Simulation summary

r2SCAN+rVV10 predicts that Si(110) on top of CuGaSe2(110) has a work of separation per unit area of 1.99 J m⁻², a minimum interfacial distance of 2.25 angstrom and an interfacial dipole of 0.265 eV.

r2SCAN+rVV10 predicts that cubic ZrO2(110) on top of MgTiO3(01-12), fit 2 has a work of separation per unit area of 2.12 J m⁻², a minimum interfacial distance of 1.79 angstrom and an interfacial dipole of -0.961 eV.

r2SCAN+rVV10 gives the Os(0001)–Zr-terminated SrZrO3(010) interface a separation between the metal and substrate slabs of 2.15 angstrom.

r2SCAN+rVV10 with HSE06 band edges gives the SnSe(100) (Pnma)/rhombohedral Al2O3(0001) heterojunction a valence band offset (SnSe relative to Al2O3) of 3.56 eV and a conduction band offset (SnSe relative to Al2O3) of -3.65 eV.

r2SCAN+rVV10 with HSE06 band edges gives the PbClF(001)/GaAs(110) heterojunction, fit 2 a valence band offset (PbClF relative to GaAs) of -2.95 eV and a conduction band offset (PbClF relative to GaAs) of 0.0303 eV.

r2SCAN+rVV10 predicts that Rh(111) on top of SrMg2N2(0001) has a minimum interfacial distance of 2.10 angstrom and an interfacial dipole of 2.12 eV.

r2SCAN+rVV10 gives Os(0001) on top of YB6(111) a work of separation per unit area of 3.47 J m⁻², a minimum interfacial distance of 2.16 angstrom and a contact potential difference (CPD) of 1.19 eV.

r2SCAN+rVV10 with HSE06 band edges predicts that the Pd(111)–BaO(110) interface has a Φ_Bn of 1.46 eV.

r2SCAN+rVV10 gives Sb(0001) on Li2CO3(001) (zabuyelite structure) a separation between the metal and substrate slabs of 3.19 angstrom.

r2SCAN+rVV10 gives Fm-3m K2S(110) on P21/c As2Se3(010) a work of separation per unit area of 0.398 J m⁻², a minimum interfacial distance of 2.32 angstrom and an interfacial dipole of -1.61 eV.

r2SCAN+rVV10 gives Fm-3m BaF2(111) on P41212 TeO2(110) a work of separation per unit area of 0.308 J m⁻², a minimum interfacial distance of 2.51 angstrom and an interfacial dipole of -0.172 eV.

r2SCAN+rVV10 gives P63/mmc NbSe2(0001) on I-42d AgAlSe2(103), fit 2 (remark: this method failed a lab check: work of separation) a work of separation per unit area of 0.326 J m⁻².

HSE06+SOC gives the interface of Si0.59375Ge0.40625 with Si0.21875Ge0.78125, strained to Si0.59375Ge0.40625 (001) a conduction band offset (Si0.21875Ge0.78125 relative to Si0.59375Ge0.40625) of 0.198 eV, a valence band offset (Si0.59375Ge0.40625 relative to Si0.21875Ge0.78125) of -0.388 eV, a theoretical band gap of Si0.59375Ge0.40625 of 0.978 eV and a theoretical band gap of Si0.21875Ge0.78125 of 0.787 eV.

r2SCAN+rVV10 with HSE06 band edges predicts that C2/m Sc2Si2O7(110) on P21/c ZrO2(110) has a valence band offset (Sc2Si2O7 relative to ZrO2) of -0.490 eV and a conduction band offset (Sc2Si2O7 relative to ZrO2) of 0.694 eV.

r2SCAN+rVV10 gives P-3m1 PtTe2(0001) on C2/c SrSiO3(11-1), fit 3 (remark: this method failed a lab check: work of separation) a work of separation per unit area of 0.306 J m⁻².

r2SCAN+rVV10 predicts that Fm-3m VN(100) on P213 ZrOS(100) has a minimum interfacial distance of 2.11 angstrom and an interfacial dipole of 0.293 eV.